Within MACE-MPA-0 (machine-learned potential), Zn3LaSi2 (space group P6/mmm) (initialized in the P6/mmm phase) is found to have a formation energy of -0.21 eV/atom.
ordered Cd0.5Hg0.5I2 (space group C2/m) was studied in PBE+D3(BJ), where its formation energy equals -0.69 eV/atom.
ordered K0.5Rb0.5H (space group P4/mmm) was studied in vdW-DF-C09, where its formation energy equals -0.35 eV/atom.
AlNiZr (space group P-62m) was studied in SevenNet-0 (machine-learned potential), where its formation energy equals -0.66 eV/atom.